formula & system & functional & remark & result \\
\hline
AbC/BcA-stacked PtSSe over PtSe$_{2}$ (S, Pt and Se planes from the bottom up) & sites lettered from the bottom, anions in capitals, strained to a common lattice & rev-vdW-DF2 with spin-orbit coupling & not checked against measurements & calculated band gap 0.56 eV \\
La-doped antipolar orthorhombic Pbca HfO$_{2}$ with 6.25% La on the cation sites and 1.56% charge-compensating O vacancies on the O sites & clamped to the polar phase's (111) plane at -2% biaxial strain, in its own lowest orientation, one quasi-random Hf30La2O63 cell & HSE06 on r²SCAN+rVV10 geometries & not checked against measurements & calculated band gap (counting any defect levels) 5.02 eV \\
antipolar o-Hf$_{0.5}$Zr$_{0.5}$O$_{2}$ (Pbca) containing 3.12% Al and 3.12% Sc on a cation basis plus compensating V_O on 1.56% of the O sublattice & stress-free, one quasi-random Hf15Zr15AlScO63 cell & DFT (PBEsol) & not checked against measurements & calculated band gap (counting any defect levels) 3.76 eV \\
polar orthorhombic ZrO$_{2}$ (space group Pca2_1) with 3.12% of the cations replaced by Ca and 6.25% by Nb & stress-free, one quasi-random Zr29Nb2CaO64 cell, lowest unconstrained path found for polarization reversal in 32 formula units & HSE06 on r²SCAN+rVV10 geometries & - & calculated band gap (at the transition state) 4.80 eV \\
polar orthorhombic (Pca21) Hf0.5Zr0.5O2 with Sc on 12.5% of the cation sites and Mo on 6.25% of the cation sites & stress-free, one quasi-random Hf13Zr13Sc4Mo2O64 cell, uniform polarization reversal with the polar and spacer layers swapping roles & HSE06 on r²SCAN+rVV10 geometries & another path to the same state is lower & calculated band gap (at the transition state) 3.40 eV \\
polar orthorhombic (Pca21) HfO2 with Se on 1.56% of the anion sites & stress-free, Hf32O63Se cell, uniform polarization reversal with oxygen crossing the cation planes, through Pbcm & HSE06 on r²SCAN+rVV10 geometries & - & calculated band gap (at the transition state) 4.55 eV \\
monoclinic (P21/c) HfO2 with Ho on 6.25% of the cation sites and compensating vacancies on 1.56% of the O sites & stress-free, one quasi-random Hf30Ho2O63 cell & r²SCAN+rVV10 & not checked against measurements; 4f levels left out & calculated band gap (counting any defect levels) 4.22 eV \\
rock-salt MgO with 2 Ga and 2 Li on Mg sites in a 16-formula-unit supercell & lowest arrangement found, stress-free, space group P4/mmm & HSE06 on r²SCAN+rVV10 geometries & not checked against measurements & calculated band gap 5.90 eV \\
perovskite-type BaTiO$_{3}$ in which zinc replaces 1 of the barium atoms in 8 formula units & stress-free, space group P4mm & HSE06 on r²SCAN+rVV10 geometries & not checked against measurements & calculated band gap 3.30 eV \\
zinc blende GaN with Zn on 25% of the cation sites and W on 8.33% of the cation sites & stress-free, one quasi-random Ga32Zn12W4N48 cell & HSE06 on r²SCAN+rVV10 geometries & this method missed its lab check & calculated band gap (counting any defect levels) 1.84 eV \\
P21/c Hf$_{0.5}$Zr$_{0.5}$O$_{2}$ co-doped with 6.25% La and 6.25% Gd on the cation sublattice, charge-compensated by vacancies on 3.12% of O sites & stress-free, one quasi-random Hf14Zr14La2Gd2O62 cell & DFT (PBEsol) & not checked against measurements; 4f levels left out & calculated band gap (counting any defect levels) 3.45 eV \\
h-BN-like ZnO with 2.08% Ce and 2.08% compensating vacancies on the cation sublattice, constrained to be planar & stress-free, one quasi-random Zn46CeO48 cell & DFT-LDA & the same calculation in HSE06 missed its lab check & calculated band gap (counting any defect levels) 1.06 eV \\